* La₆InPb₂ [P6̄2m]: GGA-PBEsol bulk modulus K 46 GPa
* MgCdY₆Si₄ [P4/mmm]: HSE calculated E_gap 0.00 eV
* IrPt₂AgAl₄ [Pmmm]: HSE atomic volume 14.5 Å³ per atom
* PuGa₂ [P6/mmm]: HISS net magnetization 1.80 μB per atom
* VCo₂Si [Fm3̄m]: RPA@PBEsol (remark: doubtful: it includes the strain energy of another functional's geometry) formation energy per atom -0.35 eV atom⁻¹
* Y₃Mg₄Al₂ [C2/m]: r2SCAN+SOC atomic volume 24.4 Å³ per atom
* In₇Te₁₀ [R32], (0001) in-plane biaxial strain of +1.5%: r2SCANh calculated E_gap 1.84 eV
* C₁₀H₆Ga₂F₄N₄ [C2/m]: HSE06+D3(BJ) calculated lowest direct bandgap 5.027 eV
* Hf5MoIr4 [P4/mmm]: GGA-PBEsol (remark: without LO-TO splitting) highest optical phonon frequency at Γ 207 cm⁻¹
* NbRuCoGa [F4̄3m]: r²SCAN formation energy per atom -0.40 eV atom⁻¹
* Ti₂CrAg [P4/mmm]: AM05 (remark: doubtful: it includes the strain energy of another functional's geometry) formation energy per atom -0.03 eV atom⁻¹
* Pb3CdSSe3 [Cm]: r²SCAN Voigt–Reuss–Hill shear modulus 23.28 GPa, E_Hill 60.79 GPa, ν_VRH 0.305, longitudinal sound velocity vl (polycrystalline) 3.290 km/s, S-wave velocity of the polycrystalline material 1.741 km/s